DFT (r2SCAN) predicts that Ta3NbC2As2 in P3m1 has an elastic stiffness constant C11 of 365 GPa, an elastic stiffness constant C12 of 126 GPa, an elastic stiffness constant C13 of 169 GPa, an elastic stiffness constant C33 of 400 GPa, an elastic stiffness constant C44 of 179 GPa and an elastic stiffness constant C14 of 0.3 GPa.
DFT (r2SCAN) gives Sc2CoSb in P21/m a Co-site μ_spin magnitude (incl. SOC) of 1.25 μB.
DFT (r2SCAN) predicts that Ca3AlP3 in Cmce has a formation energy per atom of -1.25 eV per atom.
DFT (r2SCAN) predicts that the 237Np Mössbauer spectrum of RbNpTiO5 in C2/c has a chemical isomer shift of neptunium with respect to NpAl2 of -37 mm/s.
DFT (r2SCAN) predicts that Ni2RhPt3 in Cmmm has a density of states at the Fermi level of 1.04 per eV per atom.
DFT (r2SCAN) gives Ba4Bi3F17 in P1 a r2SCAN gap without SOC of 5.55 eV.
DFT (r2SCAN) gives Sr4Ni3C5 in C2/m an optical reflectivity R at 450 nm of 30 %, an optical reflectivity R at 550 nm of 34 %, an optical reflectivity R at 633 nm of 32 % and an optical reflectivity R at 650 nm of 32 %.
DFT (r2SCAN) gives pentlandite-type Co8RhS8 a volume dependence of the magnetic moment, ∂ln m/∂ln V of 19.0 and a bulk modulus −V(∂P/∂V) of 113 GPa.
DFT (r2SCAN) predicts that Ta2Mo in Cmcm has a Ta–Mo nearest-neighbor distance of 2.71 Å.
DFT (r2SCAN) predicts that HfTiGa2 in P4/mmm has a Hf–Ga nearest-neighbor distance of 2.87 Å and a Ti–Ga nearest-neighbor distance of 2.87 Å.
r2SCAN+rVV10 shifted to the HSE06 gap predicts that Ag2NpI8 in C2/m has an index of refraction at 589 nm along a principal axis tilted 8° from b of 2.31, a refractive index at 589 nm for light polarized at 25° to a of 2.39 and a refractive index at 41° from [001] at a wavelength of 589 nm of 3.08.
DFT (r2SCAN) predicts that ZrPtZn2 in Cmcm has an optical absorption per unit volume of a small spherical particle in water between 400 and 700 nm of 16 μm²/μm³ and an optical absorption per unit volume of a small spherical particle in water between 700 and 1350 nm of 5.6 μm²/μm³.
hybrid DFT (HSE06) predicts that Ag3AsSe4 in I-42m has a calculated electronic band gap of 0.62 eV.
DFT (r2SCAN) predicts that RbMgH3 in R-3m has an E_above_hull of 6 meV/atom, an atomization energy per atom of 2.22 eV per atom and a ρ_calc of 2.48 g/cm^3.
r2SCAN+rVV10 predicts that CsK4CuSb2 in R-3m has an energy separation ΔE to the next valence band of 0.00 eV.
r2SCAN+rVV10 shifted to the HSE06 gap predicts that Rb2GeP2 in Ibam has a calculated absorption onset relative to the band gap of 0.43 eV, a photon energy at which the direct absorption coefficient reaches 10 μm⁻¹ of 2.56 eV, a direct-transition absorption coefficient α(589 nm) of 0.00 per μm and a η_max of an ideal 0.5 μm thick solar cell (direct transitions only) of 12.5 %.
DFT (r2SCAN) predicts that CaCo5Si3 in Cmcm has a formation energy per atom of -0.35 eV per atom.
DFT (r2SCAN) predicts that SrMg11 in I41/amd has a smallest magnesium–magnesium separation d_min of 3.01 Å and a Sr–Mg nearest-neighbor distance of 3.84 Å.
hybrid DFT (HSE06) gives MgHgSe2 in R3m a calculated electronic band gap of 1.12 eV.
DFT (r2SCAN) predicts that Ce5Cm3N8 in R-3m has a Ce–N nearest-neighbor distance of 2.52 Å and a d_NN(Cm–N) of 2.54 Å.
DFT (r2SCAN) gives the 121Sb Mössbauer spectrum of SrSbO2F in P21/m a chemical isomer shift of antimony with respect to InSb of -2.46 mm/s, a quadrupole coupling eQV_zz at the Sb site of 17.84 mm/s, a principal EFG component V_zz at the Sb site of -40.7 ×10²¹ V/m² and a Sb quadrupolar asymmetry parameter η_Q of 0.48.
r2SCAN+rVV10 predicts that C6H16Cl2N2Pd in Cc has an elastic stiffness constant C46 of -2.5 GPa.
r2SCAN+U+rVV10 gives NiCo5O12 in P-1 an average Bader volume per Ni atom of 6.7 Å³, an average Bader volume per Co atom of 6.7 Å³ and an average Bader volume per O atom of 11.4 Å³.
r2SCAN+rVV10 predicts that TlNiSbS3 in P21/m has a Ni–S nearest-neighbor distance of 2.23 Å, a Sb–S nearest-neighbor distance of 2.45 Å and a Tl–S nearest-neighbor distance of 3.12 Å.
DFT (r2SCAN) gives Ca3CuAl3Sn2 in P-62m an unscreened free-electron (Drude) plasma energy of 2.98 eV, an energy of the lowest plasmon mode of 13.24 eV, a quasi-static Q_LSPR (−ε_1/ε_2) at 633 nm of 0.08, a solar absorptance α_s (opaque) of 41 %, a VLT (10 nm film) of 21 % and a spectral width of the indefinite-permittivity range of 0.00 eV.
DFT (r2SCAN) predicts that Ba3Au2In9 in Immm has an interband ε_2 at 3 eV of 11 and an interband ε_2 at 5 eV of 4.3.
DFT (r2SCAN) gives La2PdPtZn4 in Amm2 a 5d-projected electron count per Pt site in the occupied bands of 9.1, an occupied Pt 5d band center relative to the Fermi level of -3.53 eV, a 3d-projected electron count per Zn site in the occupied bands of 10 and an occupied Zn 3d band center relative to the Fermi level of -7.32 eV.
DFT (r2SCAN) predicts that Y3Pd8Zn in R3m has an average QTAIM charge of Y of 1.74 e, an average QTAIM charge of Pd of -0.66 e and an average QTAIM charge of Zn of 0.10 e.
r2SCAN+rVV10 predicts that K2Sc2ZrSe6 in C2/m has an average electron effective mass of 0.75 m_0.
hybrid DFT (HSE06) predicts that Sr5Si2N6 in C2/c has a calculated E_g^dir of 2.64 eV and a calculated fundamental gap including spin–orbit effects of 2.49 eV.
DFT (r2SCAN) predicts that ScCo6Ge6 in Imm2 has a 3d-projected electron count per Sc site in the occupied bands of 2.0, an occupied Sc 3d band center relative to the Fermi level of -3.01 eV, a 3d-projected electron count per Co site in the occupied bands of 8.0, an occupied Co 3d band center relative to the Fermi level of -1.95 eV, a 4s-projected electron count per Ge site in the occupied bands of 1.4 and an occupied Ge 4s band center relative to the Fermi level of -9.40 eV.
r2SCAN+U gives MgV4O8 in Pm a calculated E_g^dir of 0.48 eV.